NaCuF₆ (space group R-3) by r2SCAN → V/N 12.5 Å³/atom
Mn₂Nb₂O₉ (space group C2/m) by r²SCAN+U → maximum local moment m_max 2.57 μ_B, Js 0.00 T, energy of the lowest non-ferromagnetic order relative to the ferromagnetic state -1 meV per magnetic atom
(S₂Cl₂)(POCl₃) (space group P1) by PBE+D3 → E_form -0.74 eV per atom
AcSn₂Br₇ (space group Cmc2₁) by r²SCAN+rVV10 → E_form -1.42 eV per atom
CoSbF₆ (space group R-3) by r²SCAN+U → maximum local moment m_max 2.57 μ_B, Js 0.00 T, energy of the lowest non-ferromagnetic order relative to the ferromagnetic state -1.5 meV per magnetic atom
anti-Ruddlesden-Popper Na₄OI₂ by r²SCAN+rVV10 → calculated bandgap energy 3.03 eV
WNi₂Ir (space group Cmcm) by r2SCAN → modulus of rigidity (G) 112 GPa, Young's modulus of elasticity 299 GPa
sodium lutetium fluoride (space group I4₁/amd) by r2SCAN → V/N 12.6 Å³/atom